HoNiSn [P-62m, #189]; DFT-r2SCAN; reflectance trough wavelength 480 nm; reflectance at the dip minimum 43 %
YbZnSn [P63mc]; DFT-r2SCAN; reflectance trough wavelength 740 nm; reflectance at the dip minimum 42 %
MnNiZn2 [I4/mmm]; DFT-r2SCAN; reflectance trough wavelength 490 nm; reflectance at the dip minimum 50 %
MgZr2Rh2 [Immm, #71]; DFT-r2SCAN; reflectance trough wavelength 510 nm; reflectance at the dip minimum 46 %
ScTiNi [Pnma]; DFT-r2SCAN; reflectance trough wavelength 440 nm; reflectance at the dip minimum 45 %
Ta4Ru5Ge [P4/mmm, #123]; DFT-r2SCAN; reflectance trough wavelength 630 nm; reflectance at the dip minimum 49 %
LaOs2Al2B [P4/mmm, #123]; DFT-r2SCAN; reflectance trough wavelength 410 nm; reflectance at the dip minimum 33 %
SrNi4Al8 [I4/mmm, #139]; DFT-r2SCAN; reflectance trough wavelength 610 nm; reflectance at the dip minimum 45 %
Fe2AuAl3 [P4/mmm, #123]; DFT-r2SCAN; reflectance trough wavelength 480 nm; reflectance at the dip minimum 41 %
SrSnSi [C2/m]; DFT-r2SCAN; reflectance trough wavelength 720 nm; reflectance at the dip minimum 44 %
H2ICl2 [C2/c]; r2SCAN+rVV10; reflectance trough wavelength 590 nm; reflectance at the dip minimum 4 %
Mg2Ni3As [P63/mmc, #194]; DFT-r2SCAN; reflectance trough wavelength 600 nm; reflectance at the dip minimum 49 %
Sc4CN [P2/m, #10]; DFT-r2SCAN; reflectance trough wavelength 580 nm; reflectance at the dip minimum 24 %
Mn4InC2As [P-6m2]; DFT-r2SCAN; reflectance trough wavelength 690 nm; reflectance at the dip minimum 50 %
La2AgZn16 [R3m]; DFT-r2SCAN; reflectance trough wavelength 630 nm; reflectance at the dip minimum 64 %
Nb4Ru7Ge6 [Im-3m, #229]; DFT-r2SCAN; reflectance trough wavelength 440 nm; reflectance at the dip minimum 55 %